Formula  Symmetry  Case  Theory  Remark  Result
Sr-Y-Sn compound SrY2Sn9  #123  indium dopant on a tin site (site 1 of 4), 1 in 18  r2SCAN+SOC  -  DOS near E_F (about ±0.4 eV) 0.434 states/eV per atom
W4Te7S  #6  -  MS-PBEl  -  DOS near E_F (about ±0.4 eV) 0.255 states/eV per atom
ZrTiZn4  F-43m  -  HSE06  -  DOS near E_F (about ±0.4 eV) 0.306 states/eV per atom; spin polarization near E_F 2.46 %; highest spin moment of any atom 1.604 μB
Sc-Cu-Al compound Sc2Cu3Al  #194  neutral aluminum on the scandium site, 36-atom cell  GGA-PBEsol  -  DOS near E_F (about ±0.4 eV) 0.709 states/eV per atom
Ta-V compound Ta4V3  #191  neutral vanadium on the tantalum site (14-fold site), 28-atom cell  vdW-DF3-opt2  -  DOS near E_F (about ±0.4 eV) 1.108 states/eV per atom
Ce2YCd9  Immm  -  GGA-PBEsol  doubtful  DOS near E_F (about ±0.4 eV) 1.765 states/eV per atom
Pt-Ni-Cu compound Pt12Ni3Cu  #123  silver dopant on a platinum site (site 3 of 5), 4.17% Ag  OFR2  -  DOS near E_F (about ±0.4 eV) 1.228 states/eV per atom; spin polarization near E_F -23.19 %; highest spin moment of any atom 0.658 μB
Nb-Mo compound NbMo7  #123  vanadium dopant on a molybdenum site (site 1 of 4), 1 in 28  HSE06  -  DOS near E_F (about ±0.4 eV) 0.390 states/eV per atom